Within PET-MAD-S 1.6 (machine-learned potential), MgCdZn3Se5 (Imm2) (remark: without LO-TO splitting) is found to have a maximum zone-center phonon frequency (no LO-TO splitting) of 330 cm⁻¹.
CsNa2P (Pmmn) was studied in DFT (PBEsol) (remark: without LO-TO splitting), where its maximum zone-center phonon frequency (no LO-TO splitting) equals 227 cm⁻¹.
Within MACE-MPA-0 (machine-learned potential), CsRbHg4As2 (Pmm2) (remark: without LO-TO splitting) is found to have a maximum zone-center phonon frequency (no LO-TO splitting) of 143 cm⁻¹.
Within PET-OMat-S+D3(BJ) (machine-learned potential), C22H12N2O2S (P-1) (at 4 GPa) (remark: without LO-TO splitting) is found to have a maximum zone-center phonon frequency (no LO-TO splitting) of 3220 cm⁻¹.
Tl4IrS4 (C2/m) was studied in hybrid DFT (HSE06) (remark: without LO-TO splitting), where its maximum zone-center phonon frequency (no LO-TO splitting) equals 339 cm⁻¹.
Within PET-OMat-S (machine-learned potential), Ni4BGe (P4/mmm) (remark: without LO-TO splitting) is found to have a maximum zone-center phonon frequency (no LO-TO splitting) of 498 cm⁻¹.
Within DFT (PBEsol), NiAg6Al (P4/mmm) (remark: without LO-TO splitting) is found to have a maximum zone-center phonon frequency (no LO-TO splitting) of 210 cm⁻¹.
Within MACE-MPA-0 (machine-learned potential), ScZr7 (Immm) (remark: without LO-TO splitting) is found to have a maximum zone-center phonon frequency (no LO-TO splitting) of 143 cm⁻¹.